Computed values

crystal, symmetry, system, method, remark, surface energy [J/m²], observed
trigonal CSi2, P-3m1, "(10-10) surface, 8.3 Å film", rev-vdW-DF2, doubtful: it includes the strain energy of another functional's geometry, 1.40, -
rock-salt cesium chloride, Fm-3m, "(001) surface, 3.5 Å film", WC, doubtful: it includes the strain energy of another functional's geometry, 0.10, -
Ga2NAs, P3m1, "(11-20) surface, 7.3 Å film", DFT-PBE, -, 0.03, -
rhombohedral MgZnO2, R3m, "(11-20) surface, 6.4 Å film", DFT-r2SCAN, doubtful: it includes the strain energy of another functional's geometry, 1.38, -
tetragonal PNbS4, I-4, "(100) surface, 14.1 Å film", DFT-PBEsol, "doubtful: the cells may differ in a second way, such as a distortion that only some of them made, so their differences needn't come from the stated change", -0.06, -
rock-salt scandium mononitride, -, "(110) surface, 14.2 Å film", DFT-PBE, doubtful: it includes the strain energy of another functional's geometry, 2.71, -
orthorhombic TiIrO4, Cmmm, "(010) surface, 6.5 Å film", MACE-MPA-0 (machine-learned potential), -, 0.57, -
W, Im-3m, "(111) surface, 12.9 Å film", DFT-PBE, -, 3.61, W (Im-3m): mean surface energy 2.9 J/m²
rhombohedral RuCoAl4, R-3m, "(11-20) surface, 4.0 Å film", DFT-PBEsol, -, 1.64, -
Ta2NbGe6, C222, "(001) surface, 13.6 Å film", DFT-PBE, -, 1.73, -
tetragonal TaP4, P4/mmm, "(101) surface, 5.4 Å film", DFT-PBEsol, -, 0.80, -
monoclinic GeSiO4, P21, "(001) surface, 14.3 Å film", PBE+D3, doubtful: it includes the strain energy of another functional's geometry, 1.46, -